Calculations on W3NbS7Se (P3m1) (-1% biaxial strain in the (0001) plane) with GFN1-xTB (tight binding) yield a volume of 16.8 Å³/atom. Calculations on Nb2S5 (Pbam, orthorhombic) with PET-MAD-S 1.6 (machine-learned potential) yield a shear modulus (Hill average) of 9.95 GPa, a Young's modulus (Hill average) of 24.60 GPa and an energy relative to the Cmmm structure of -22.05 meV/atom. With PET-MAD-S 1.6 (machine-learned potential), we obtain for VGeSi (I4mm) a volume of 13.3 Å³/atom. Calculations on Ga2AlBN4 (Pm, monoclinic) with SevenNet-l3i5 (machine-learned potential) yield an energy of formation of -0.72 eV/atom. With GGA-PBEsol, we obtain for TiCrB3 (Cmcm) an energy of formation of -0.62 eV/atom. With WC, we obtain for a sheet of HfPtS2Se2 (remark: doubtful) an ionization energy of 5.46 eV. Calculations on AlB3Sb4 (P-43m) (+2.25% shear strain between [001] and [110]) with CHGNet 0.3.0 (machine-learned potential) yield an energy relative to the unstrained cell of 0.316 meV/atom and a shear stress of 0.188 GPa. With GGA-PBEsol, we obtain for B2 WMo (Pm-3m, cubic) (-4.5% uniaxial strain along [111]) (remark: without LO-TO splitting) a top optical phonon of 226 cm-1.